DFT results

compound; symmetry; case; functional; surface energy per unit area [J m-2]
TiMoAl₂; Imm2, no. 44; (010) facet, 8.4 Å film; GGA-PBEsol; 2.02